Simulation summary

CH3CH2O* on Ru(0001) bearing 3.1 pre-adsorbed N,N′-dimethylacetamidinate (Me-amd) ligands per nm² (1.59 nm² cell, Me-amd: N,N'-dimethylacetamidinate) was studied in r²SCAN+rVV10//rev-vdW-DF2 (remark: the same calculation in rev-vdW-DF2 missed its lab check on clean surfaces; the clean surface's cell may differ in width), where its coverage-induced change in adsorption energy from the clean surface (positive if weaker) equals 0.89 eV.
An F atom (bonded to C; one of 6 alike) of intact adsorbed hexafluoroacetylacetone (enol) on clean Ge(100)-p(2×2) with buckled dimers (at a coverage of 0.78/nm²) was studied in HSE06 ΔSCF on r²SCAN+rVV10 geometries (remark: not checked against measurements), where its F 1s chemical shift relative to F bonded to C in gas-phase Hhfac, mean over 6 alike atoms equals -2.30 eV.
Within DD-r²SCAN, Al_{Si}–Vac_{O} in low quartz (SiO2) (μ_tot(q = +1) = 0 μB, μ_tot(q = 0) = 1 μB, q = +1 in a metastable atomic configuration) (remark: it has rearranged away from the named sites; one charge is never the lowest (negative U); such values missed their lab check) is found to have a vertical emission energy for radiative electron capture at charge state +1 of 2.10 eV, a vertical optical ionization energy, electron to the conduction band, initial charge state 0 of 8.42 eV, a vertical photoluminescence energy for hole capture at charge 0 of 2.16 eV and a vertical photoionization energy for hole emission from charge state +1 of 8.48 eV.
Within PBE0-D3(BJ)//ωB97X-D3(BJ) (ωB97X-V for some structures), the product complex (PC) for the ligand exchange WH(O)Cl3(g) + AlH3(g) → WH2(O)Cl2(g) + AlH2Cl(g) (spin-zero state) (remark: not checked against measurements) is found to have a H_rel (298 K, separated reactants as zero) of -177.4 kJ mol⁻¹.
Within r2SCAN, an O atom (bonded to 2 Ga and 1 Zn; 2.80 Å from the defect) (the higher in shift of 2 such) at interstitial H (charge -1; as H on metal; nearest metals Zn at 1.6 Å, Ga at 1.8 Å, Ga at 2.7 Å, Ga at 2.8 Å and Ga at 2.8 Å) in amorphous Ga-Zn oxide (Ga:Zn = 5:1) (remark: not checked against measurements; a learned potential made the glass; usually not the lowest form at this charge; without the cell's charged background, about 0.2 eV higher per unit of positive charge; with the core hole its sign may differ) is found to have an initial-state contribution to the O 1s binding energy shift from the average over O atoms in the defect-free film of 0.23 eV and an initial-state ΔBE(O 1s) vs. the same atom without the defect of 0.08 eV.
Within r²SCAN+rVV10 + transition-state theory with a kT/h prefactor, a regular Al-O bond near the interface of Al2O3 on Si(001) (1.8 Å into the amorphous Al2O3 from interface 1, the upper (001) face of Si against Al2O3, total charge 0, reaction: Al-O + H2O → Al-OH + H-O) (remark: one path at one site in one model; an end point may not be fully relaxed; more than one step, with one saddle converged; not checked against measurements) is found to have a log10 of the backward rate constant in s⁻¹, including ZPE correction, at 125 °C of 1.3 and a log10 of the backward rate constant in s⁻¹, including ZPE correction, at 400 °C of 6.3.
the gas-phase dissociation La(NH2)(NMe2)2⁻ → La(NH2)(NMe2) + NMe2⁻ was studied in ωB97M-V//ωB97X-D3(BJ) (remark: not checked against measurements), where its D(0 K) equals 3.24 eV.
Within r²SCAN+rVV10, bare Au(100) following sulfur adsorption, 8.9 × 10¹⁴ cm⁻² S added (1.34 nm² slab cell) (remark: a rebuilt layer, which a real surface needn't reach; from a provisional projection) is found to have a pre-modification mean ICOHP of intact back bonds to Au for lifted surface Au coordinated by 2 added S of -0.83 eV and an average ICOHP of the intact back bonds to Au after modification, for a lifted surface Au atom bonded to 2 added S of -0.56 eV.
An In atom (neighbours O at 2.07, 2.11, 2.19 and 2.26 Å; H at 1.80 and 2.44 Å; nearest metal Zn at 3.07 Å; 1.8 Å from the defect) at an O vacancy holding two H (charge 0; as two H on metals; the missing O was bonded to 1 In, 1 Ga and 2 Zn; nearest metals In at 2.1 Å, Zn at 2.1 Å, Zn at 2.1 Å, Ga at 2.5 Å and Zn at 3.4 Å) in amorphous mixed oxide of indium, gallium and zinc in the atomic proportions 1:1:2 was studied in HSE06 on r²SCAN geometries (remark: such values missed their lab check, which had only other elements; a learned potential made the glass), where its ¹¹⁵In C_Q equals -252 MHz and its quadrupolar asymmetry parameter ηQ equals 0.27.
Within DD-PBE0 on r²SCAN geometries, an isolated Co atom dissolved interstitially in an amorphous Si-rich SiN:H dielectric (H atomic fraction 13%) (in charge state +1, EF = (E_VBM + E_CBM)/2, averaged over the most favourable site per cell) (remark: not checked against measurements; the glass is a bond-switching model; the glass settled further in some cells; this method may prefer other sites) is found to have a solution energy relative to a free Co atom of -2.12 eV.
interstitial In near the interface of amorphous HfO2 on amorphous InGaZn4O7 (6.0 Å into the amorphous HfO2 from interface 1, bonded to 6 O at charge +3, bonded to 1 Hf + 3 O at charge +1) was studied in HSE06 (remark: one site in one model), where its integrated spin density in charge state +1 equals 0.00 μ_B, its shortest bond length of the In atom, to O, charge state +1 equals 2.135 Å and its intrinsic atomic orbital (IAO) partial charge of In in charge state +1 equals 0.42 e.
An O atom (bonded to 2 In and 1 Zn; 2.57 Å from the defect) at an O vacancy holding one H (charge +1; as H on metal; the missing O was bonded to 3 In; nearest metals In at 2.1 Å, In at 2.2 Å, In at 2.2 Å, In at 3.0 Å and In at 3.5 Å) in amorphous mixed oxide of indium, gallium and zinc in the atomic proportions 4:1:1 was studied in HSE06 on r²SCAN geometries (remark: such values missed their lab check; a learned potential made the glass), where its ¹⁷O QCC (C_Q) equals 6.69 MHz.
Si-site P complexed with H in the vicinity of the interface between SiO2 and basal-plane 4H-SiC (3.2 Å from the SiO2/4H-SiC(0001) Si-face interface (interface 1), on the 4H-SiC side) was studied in r2SCAN (remark: one site in one model; the passivant doesn't stay bonded at the defect; not checked against measurements), where its energy gained by moving H from an interstitial site 7.0 Å into 4H-SiC to the bound site, EF at the valence-band edge of 4H-SiC equals -0.29 eV.
Within r2SCAN, Ge at an Ta site in a-Ta50Si20N30 (averaged over sites) (remark: not checked against measurements; a learned potential made the glass; some hops differ from the host atom's; sites were chosen for an easy hop of the host's atom) is found to have a binding energy with an adjacent tantalum vacancy, positive when binding is favorable of 0.33 eV.
the CH3CH2I* → CH3CHI* + H* step on an Ir(111) slab with 2.5 Me-amd per nm² already adsorbed (1.61 nm² cell, Me-amd: N,N'-dimethylacetamidinate) was studied in harmonic transition-state theory on optB88-vdW//rev-vdW-DF2 (remark: the same calculation in rev-vdW-DF2 missed its lab check on clean surfaces' barriers; any barrier to entering the layer is left out), where its log10(sr) at 300 °C, with sr the reactive sticking coefficient without blocking by the layer equals -6.5.
Cl_{Te}–Vac_{Zn} in sphalerite ZnTe (-1 charge state, C_3v configuration) was studied in HSE06 at r²SCAN's lattice, where its average distance between the defect Cl and its 3 neighbouring Zn atoms in a supercell of 64 lattice sites sampled at a single k-point equals 2.562 Å.